Calculations on M'-YTaO4 (P2/c) (+4.5% shear strain between [010] and [100]) with r2SCAN meta-GGA yield an energy relative to the unstrained structure of 5.743 meV/atom and a shearing stress of 3.315 GPa.
Calculations on K3Tl2InO6 (C2/m, No. 12) with r2SCAN meta-GGA yield an average electron effective mass of 0.33 mₑ.
Calculations on Pb3Sn3Se2Te4 (C2/m, No. 12) ((010) biaxial strain, ε = +1.5%) with GGA-PBEsol (remark: doubtful: differences from other cells or methods may come from unequal k-meshes, smearings or other settings) yield a lowest zone-centre optic mode frequency (negative when imaginary) of -28.22 1/cm.
Calculations on Ra4BiP3H4 (R3m, No. 160) with PET-MAD-S 1.6 (machine-learned potential) (remark: without LO-TO splitting) yield a highest Γ-point phonon frequency of 2156 1/cm.